Calculated properties

Hf4SnSrBa2O12 [#139] | MACE-MPA-0 (machine-learned potential) (remark: doubtful: the cell and its end members may not have kept one structure) | energy of mixing from BaSrHf2O6 and BaSnHf2O6 in the P4/mmm structure 0.950 meV/atom